Relaxed structures from a DFT study of interstitial C near the interface of Al2O3 on 4H-SiC(0001)

They can include metastable forms and reference structures, such as a clean host or a free molecule. Learned potentials proposed many of the starting structures, and made any amorphous part.

A periodic cell (Al100C151H8O162Si150, charge +1, net moment 1 μB), relaxed in HSE06:
571
Lattice="10.6706 11.0892 0 -11.5242 11.0892 0 0.2194 0.2714 24.2736" pbc="T T T"
C -3.351 11.907 0.114
C -0.769 3.109 0.212
C -3.787 3.774 0.216
C 4.277 4.464 0.181
C -4.619 6.688 0.237
C 0.44 8.229 0.204
C -2.406 8.961 0.235
C -5.52 9.653 0.192
C 7.738 11.924 0.172
C -1.215 14.207 0.242
C -4.225 14.856 0.207
C 3.824 15.57 0.218
C -5.059 17.777 0.223
C -0.013 19.322 0.194
C 0.048 0.107 0.3
C -7.674 7.55 0.28
C 5.547 9.648 0.288
C -8.52 10.498 0.28
C -0.355 11.241 0.328
C -6.357 12.628 0.318
C 4.732 12.636 0.337
C -2.879 20.032 0.316
C 2.214 2.357 0.363
C 1.288 5.27 0.364
C -1.645 6.006 0.424
C 3.43 7.572 0.359
C 2.588 10.506 0.403
C 1.772 13.447 0.405
C 0.84 16.357 0.385
C -2.081 17.096 0.435
Si -2.494 2.552 0.808
Si -6.371 6.224 0.789
Si 4.73 6.219 0.784
Si -4.205 8.433 0.79
Si 6.866 8.428 0.838
Si -2.101 10.718 0.849
Si -5.046 11.376 0.806
Si 6.04 11.38 0.84
Si -2.934 13.635 0.795
Si -5.926 14.38 0.849
Si 5.166 14.389 0.846
Si 0.455 1.859 0.878
Si -3.375 5.474 0.911
Si 1.7 7.038 0.885
Si -7.185 9.236 0.916
Si -10.235 9.916 0.891
Si 0.868 9.913 0.926
Si 8.987 10.711 0.886
Si -3.811 16.563 0.898
Si 1.262 18.137 0.865
Si 2.628 4.077 0.993
Si -0.395 4.765 1.048
Si -1.189 7.726 0.979
Si 3.909 9.241 1.018
Si -8.042 12.179 0.986
Si 3.073 12.198 1.044
Si 0.007 12.989 0.956
Si 2.19 15.179 1.034
Si -1.624 18.816 1.003
Si -0.836 15.864 1.078
C -2.501 2.547 2.736
C 4.727 6.243 2.718
C -6.366 6.251 2.721
C -4.19 8.461 2.711
C 6.894 8.451 2.747
C -2.073 10.694 2.749
C -5.059 11.404 2.725
C -2.934 13.628 2.728
C 0.485 1.82 2.774
C 2.609 4.042 2.84
C -3.371 5.491 2.794
C 1.742 6.989 2.785
C -1.224 7.728 2.835
C -7.212 9.224 2.787
C -10.189 9.938 2.782
C 0.897 9.945 2.803
C 9.015 10.689 2.776
C 6.031 11.413 2.755
C -8.058 12.163 2.828
C 0.056 12.925 2.822
C -5.929 14.375 2.751
C 5.169 14.383 2.759
C -3.802 16.577 2.787
C 1.318 18.079 2.776
C -0.386 4.76 2.879
C 3.88 9.233 2.863
C 3.039 12.183 2.877
C 2.178 15.139 2.874
C -0.816 15.852 2.904
C -1.648 18.811 2.855
Si -1.235 1.323 3.4
Si -2.106 4.254 3.436
Si -5.085 5.016 3.396
Si 3.038 5.773 3.416
Si -2.943 7.221 3.406
Si -5.913 7.969 3.364
Si 5.177 7.963 3.389
Si -8.915 8.708 3.417
Si 2.174 8.707 3.441
Si -0.811 9.457 3.427
Si -3.784 10.181 3.373
Si 7.306 10.181 3.392
Si -6.758 10.927 3.414
Si -9.775 11.661 3.414
Si 1.323 11.67 3.445
Si -1.667 12.413 3.409
Si -4.64 13.133 3.366
Si 6.46 13.143 3.377
Si -7.62 13.894 3.429
Si -2.539 15.341 3.437
Si -5.514 16.1 3.389
Si 2.615 16.874 3.428
Si -3.371 18.306 3.416
Si -1.232 20.546 3.425
Si 0.904 3.526 3.454
Si 0.051 6.494 3.457
Si 4.339 10.941 3.456
Si 3.482 13.91 3.462
Si 0.476 14.631 3.493
Si -0.37 17.589 3.471
C -1.233 1.313 5.298
C 0.906 3.518 5.327
C -2.096 4.255 5.319
C -5.082 5.006 5.295
C 3.036 5.749 5.305
C 0.047 6.479 5.33
C -2.945 7.217 5.298
C -5.921 7.957 5.274
C 5.171 7.952 5.286
C -8.911 8.694 5.309
C 2.173 8.693 5.32
C -0.81 9.446 5.309
C -3.789 10.17 5.274
C 7.303 10.172 5.287
C -6.773 10.915 5.299
C 4.321 10.923 5.33
C -9.77 11.652 5.301
C 1.326 11.654 5.326
C -1.66 12.399 5.304
C -4.645 13.127 5.272
C 6.45 13.134 5.285
C -7.627 13.875 5.31
C 3.471 13.885 5.341
C -2.522 15.342 5.323
C -5.507 16.092 5.284
C 2.614 16.844 5.321
C -0.37 17.571 5.344
C -3.369 18.304 5.303
C -1.23 20.536 5.309
C 0.482 14.612 5.36
Si 0.476 1.792 5.928
Si 2.615 4.017 5.929
Si -0.385 4.748 5.938
Si -3.374 5.493 5.927
Si -6.348 6.239 5.932
Si 4.745 6.231 5.918
Si 1.752 6.966 5.939
Si -1.24 7.714 5.926
Si -4.222 8.449 5.917
Si 6.875 8.448 5.913
Si -7.199 9.187 5.92
Si 3.889 9.186 5.923
Si -10.191 9.925 5.926
Si 0.897 9.924 5.938
Si -2.092 10.671 5.921
Si 9.007 10.673 5.915
Si -5.066 11.401 5.909
Si 6.03 11.407 5.921
Si -8.059 12.144 5.917
Si 3.037 12.153 5.942
Si 0.048 12.882 5.95
Si -2.95 13.619 5.928
Si 8.147 13.622 5.929
Si -5.916 14.365 5.911
Si 5.183 14.372 5.934
Si -3.801 16.581 5.923
Si -1.662 18.807 5.927
Si 2.192 15.116 5.96
Si -0.809 15.843 5.954
Si 1.335 18.063 5.955
C 0.481 1.78 7.808
C 2.615 4.002 7.812
C -0.384 4.736 7.817
C -3.366 5.486 7.81
C 4.745 6.22 7.799
C 1.749 6.944 7.815
C -1.239 7.705 7.801
C -4.226 8.438 7.805
C 6.869 8.441 7.794
C -7.204 9.177 7.815
C 3.878 9.174 7.809
C 0.9 9.906 7.814
C -2.093 10.662 7.804
C 9.005 10.663 7.799
C -5.074 11.388 7.794
C 6.017 11.391 7.802
C -8.059 12.134 7.798
C 3.034 12.141 7.821
C 0.054 12.87 7.83
C -2.951 13.611 7.814
C 8.141 13.612 7.817
C -5.912 14.359 7.797
C 5.183 14.362 7.822
C 2.191 15.099 7.847
C -0.806 15.832 7.835
C -3.792 16.58 7.805
C 4.322 17.313 7.824
C 1.332 18.042 7.839
C -1.662 18.799 7.803
C 0.484 20.996 7.807
Si -0.816 3.002 8.425
Si 1.324 5.217 8.445
Si -1.662 5.983 8.44
Si 6.45 6.716 8.433
Si 3.455 7.439 8.424
Si 0.467 8.174 8.439
Si -2.523 8.932 8.435
Si 8.572 8.933 8.423
Si 5.587 9.661 8.431
Si -8.485 10.414 8.439
Si 2.601 10.415 8.44
Si -0.378 11.134 8.434
Si -3.381 11.881 8.435
Si 7.712 11.881 8.431
Si -6.346 12.629 8.41
Si 4.749 12.632 8.431
Si -9.332 13.363 8.432
Si -1.24 14.096 8.436
Si -4.213 14.866 8.446
Si -7.197 15.582 8.426
Si -2.087 17.079 8.441
Si 0.044 19.271 8.445
Si -0.799 22.225 8.414
Si -4.638 6.71 8.459
Si -5.497 9.665 8.454
Si 1.765 13.37 8.463
Si 6.881 14.866 8.468
Si 3.904 15.585 8.464
Si 0.902 16.315 8.48
Si 3.04 18.541 8.455
C -0.83 2.976 10.301
C 1.321 5.182 10.346
C -1.647 5.986 10.311
C -4.632 6.693 10.344
C 3.437 7.412 10.305
C 0.474 8.147 10.327
C -2.527 8.929 10.311
C 8.56 8.93 10.303
C 5.56 9.637 10.323
C -8.487 10.416 10.342
C 2.594 10.413 10.337
C -0.373 11.11 10.313
C -3.397 11.869 10.331
C 7.687 11.86 10.326
C -6.346 12.633 10.279
C 4.749 12.625 10.306
C -9.325 13.357 10.341
C -1.247 14.073 10.311
C -7.194 15.565 10.319
C -2.074 17.086 10.313
C -5.077 17.799 10.313
C 3.03 18.527 10.347
C 0.045 19.251 10.338
C -0.795 22.203 10.29
C -5.504 9.653 10.361
C 1.775 13.361 10.377
C -4.2 14.879 10.36
C 6.888 14.871 10.39
C 3.909 15.563 10.367
C 0.899 16.286 10.395
Si 0.472 1.755 10.876
Si 2.627 3.988 10.923
Si -0.414 4.71 10.932
Si 4.749 6.211 10.915
Si 1.74 6.896 10.933
Si -1.246 7.705 10.945
Si 3.844 9.126 10.886
Si -7.214 9.161 10.939
Si 0.894 9.863 10.935
Si -2.097 10.643 10.901
Si 9.004 10.649 10.86
Si 5.971 11.35 10.941
Si -8.032 12.143 10.936
Si 3.063 12.132 10.95
Si 0.045 12.841 10.897
Si -2.956 13.589 10.889
Si 8.131 13.581 10.893
Si -5.899 14.344 10.905
Si -1.677 18.806 10.941
Si 0.478 20.97 10.926
Si -3.314 5.525 11.037
Si -4.22 8.41 10.996
Si 6.847 8.428 10.956
Si -5.11 11.386 10.959
Si 5.195 14.327 10.968
Si 2.208 15.08 10.983
Si -0.848 15.806 10.952
Si -3.765 16.631 10.987
Si 4.337 17.305 10.953
Si 1.324 18.014 10.964
H 0.488 1.697 12.353
H 4.717 6.198 12.406
H 0.056 12.791 12.372
H 4.304 17.291 12.445
O -0.524 4.632 12.514
O 3.678 9.149 12.526
O -2.002 10.695 12.536
O 9.111 10.716 12.496
O -1.01 15.72 12.533
O 2.792 3.983 12.601
O 1.817 6.826 12.59
O -1.355 7.856 12.596
O -4.18 8.257 12.593
O 6.865 8.362 12.581
O -7.321 9.256 12.587
O 0.868 9.646 12.576
O 5.762 11.292 12.578
O -5.312 11.468 12.596
O -7.878 12.224 12.613
O 3.234 12.168 12.637
O -3.038 13.515 12.555
O 8.048 13.51 12.556
O 5.188 14.167 12.644
O -5.896 14.252 12.575
O -3.634 16.851 12.6
O 1.397 17.993 12.615
O -1.815 18.983 12.613
O 0.44 20.779 12.575
O -3.1 5.666 12.67
O 2.39 15.059 12.666
Al 4.185 10.684 13.372
Al -3.453 18.458 13.432
Al -2.983 7.383 13.547
Al -6.818 10.821 13.451
Al -7.483 13.949 13.525
Al -1.738 4.054 13.643
Al 1.989 8.418 13.617
Al 3.6 13.841 13.646
Al 1.594 19.539 13.644
Al -1.325 20.536 13.6
Al -0.911 9.365 13.673
Al 9.185 12.133 13.694
Al -4.597 13.377 13.699
Al -2.111 15.031 13.697
Al -1.912 12.046 13.76
Al 6.503 13.347 13.805
Al 2.572 5.365 13.888
Al 2.205 16.402 13.982
O -0.749 2.591 14.138
O -1.136 13.6 14.178
O -0.572 11.04 14.412
O 10.499 11.087 14.379
O 8.466 9.073 14.471
O 2.703 10.075 14.53
O 7.544 11.917 14.458
O -3.757 14.809 14.548
O -3.324 3.67 14.607
O -2.396 8.858 14.6
O -8.368 10.095 14.563
Al 6.992 10.242 14.626
O -3.527 12.066 14.577
O -6.369 12.97 14.602
O 3.965 4.336 14.685
O 2.898 7.02 14.663
O 0.469 8.645 14.728
O 4.824 12.921 14.741
O 2.504 18.078 14.707
O 0.03 19.791 14.712
O 5.188 10.063 14.76
Al -9.971 11.033 14.818
Al 1.15 11.03 14.824
O -9.478 12.742 14.849
O 1.677 12.744 14.801
O 3.54 15.343 14.792
O 1.287 4.505 14.927
Al 0.726 2.768 15.047
O 0.886 15.571 14.974
O -1.327 5.157 15.062
O -5.9 10.393 15.073
Al 0.344 13.83 15.083
O -1.703 16.15 15.097
O -3.721 17.872 15.146
O -3.438 6.749 15.239
Al -3.124 5.055 15.721
Al -4.382 11.125 15.738
Al -3.511 16.159 15.706
Al 0.158 5.433 15.943
Al 3.906 9.469 15.899
Al -7.219 9.548 16.006
Al -0.238 16.513 15.985
Al -2.926 8.328 16.206
Al -6.732 12.425 16.227
Al -3.372 19.383 16.158
Al 2.872 7.073 16.416
O 7.132 9.801 16.376
Al 4.537 12.376 16.381
Al -7.02 15.427 16.356
Al 0.406 8.554 16.542
Al 4.048 15.36 16.476
Al 2.473 18.18 16.466
Al 0.022 19.65 16.531
O -0.119 2.332 16.631
O 1.005 6.818 16.597
O -10.434 10.645 16.559
O 0.705 10.622 16.575
O 0.604 17.921 16.588
O 4.56 7.896 16.725
O -0.419 13.408 16.694
O -5.236 15.423 16.702
O -6.526 7.943 16.802
O -8.736 8.826 16.784
O 2.351 8.789 16.752
O 5.84 15.332 16.77
O -3.722 9.964 16.872
O 3.655 10.955 16.915
O -5.074 12.427 16.86
O -7.538 11.048 16.97
O -1.765 19.542 16.953
O -1.359 8.436 17.11
O -7.402 13.826 17.111
O 3.292 5.449 17.18
O 3.701 13.743 17.228
O -2.239 4.928 17.346
O 6.053 12.302 17.308
O -2.634 16.106 17.343
O 2.859 16.546 17.286
Al 0.393 0.927 17.535
O 0.356 4.636 17.588
Al -0.046 11.931 17.581
O -4.254 18.427 17.602
O -3.789 7.381 17.697
Al -4.62 14.002 17.672
O -0.068 15.769 17.65
Al -1.025 3.486 17.779
Al 2.089 10.319 17.767
Al -9.088 10.412 17.77
Al 6.51 14.009 17.813
Al -1.44 14.595 17.757
Al 6.792 10.665 17.867
O -2.94 13.637 18.036
Al 5.658 7.842 18.108
Al -5.445 7.753 18.202
O 8.167 13.579 18.224
Al 1.92 5.071 18.3
Al -2.458 6.392 18.343
O -9.539 12.166 18.294
Al -2.935 17.521 18.346
O 1.594 12.008 18.395
Al 1.463 16.231 18.432
O 0.18 20.07 18.536
O 0.606 9.014 18.577
Al -4.002 10.301 18.639
O -1.322 11.172 18.551
O 9.985 11.176 18.638
Al -8.161 13.195 18.573
O 8.119 9.523 18.682
O 5.517 9.596 18.653
Al 2.881 13.173 18.693
Al -1.606 20.214 18.745
Al -1.201 9.025 18.938
O -5.565 9.462 18.864
O 2.435 3.529 19.177
O 2.884 9.643 19.228
O 1.906 14.592 19.221
O -0.366 2.593 19.263
O -8.409 9.997 19.308
O -0.904 13.705 19.283
O -5.343 14.57 19.333
O -1.256 7.182 19.353
Al 8.925 12.418 19.44
Al -2.309 12.474 19.394
O 5.804 14.578 19.395
O -1.864 18.467 19.373
O 1.784 6.367 19.502
O -5.739 6.467 19.54
O 5.265 6.575 19.503
O -2.944 9.269 19.541
O 7.339 11.375 19.534
O -4.108 11.885 19.519
O -6.863 12.258 19.466
Al 1.794 8.22 19.614
O 4.23 12.282 19.643
Al -6.795 10.437 19.674
Al 4.354 10.456 19.69
O 1.257 17.527 19.672
O -2.954 5.515 19.789
O -3.469 16.665 19.787
Al 1.36 19.516 19.806
C 7.797 10.045 19.884
Al -5.132 16.256 19.942
Al -4.613 5.153 20.001
Al 1.085 2.875 20.155
Al 0.538 13.957 20.198
Al -5.56 13.142 20.436
O -7.697 8.181 20.581
Al 5.288 13.435 20.664
Al -1.627 6.316 20.903
O -0.956 9.523 20.852
Al -2.179 17.506 20.917
Al 4.289 6.952 21.047
O 0.976 12.441 21.027
Al -6.675 6.946 21.082
O 2.776 7.889 21.076
O -9.972 12.467 21.054
O -1.345 20.764 21.058
O 0.753 4.257 21.177
O -1.857 12.059 21.197
O 0.228 15.317 21.233
Al -2.639 9.187 21.343
O 9.198 12.237 21.268
Al 1.606 5.919 21.39
O 4.372 10.136 21.415
O -6.603 10.35 21.438
Al -0.287 11.103 21.426
Al 1.033 16.969 21.436
Al 10.746 11.341 21.516
O 0.946 20.171 21.498
O 3.461 5.445 21.582
O 0.048 6.972 21.618
Al 8.424 9.338 21.591
O -7.066 13.643 21.602
O 4.107 14.197 21.572
O -2.754 7.422 21.742
O 1.154 9.755 21.747
O 2.905 16.728 21.686
O -0.566 17.98 21.697
O -3.344 18.596 21.706
O -4.571 5.218 21.814
O -5.332 7.905 21.841
O -4.26 13.432 21.757
O 6.79 13.456 21.764
O -5.119 16.236 21.777
O 5.593 7.847 21.856
O -1.781 4.749 22.012
Al -8.084 9.358 22.04
O -3.863 10.351 21.954
O -2.318 15.864 22.017
Al -8.504 12.542 22.14
Al 2.838 9.453 22.17
O 7.102 10.437 22.241
Al -3.234 12.007 22.361
Al -3.396 4.002 22.522
Al -0.028 8.571 22.516
Al -5.379 9.608 22.507
Al 7.787 12.072 22.452
Al -3.876 15.069 22.506
Al -0.485 19.681 22.489
Al -4.178 6.827 22.587
Al 5.568 9.553 22.619
Al 1.701 12.332 22.64
Al -7.534 15.158 22.619
Al -4.715 17.895 22.556
Al -0.189 4.256 22.726
Al 3.421 15.3 22.668
Al -0.735 15.399 22.762
O -7.502 8.136 23.143
O -1.702 9.286 23.1
O -8.336 10.977 23.054
O 2.634 2.839 23.18
O 1.237 5.354 23.214
O 2.816 11.054 23.202
O -11.11 11.425 23.164
O 0.077 11.742 23.159
O 2.148 13.936 23.2
O 0.752 16.423 23.248
O -2.217 20.274 23.199
O 3.643 8.37 23.291
H -6.156 12.888 23.498
H 4.852 12.894 23.521
H -1.388 6.307 23.609
H -1.802 17.425 23.622
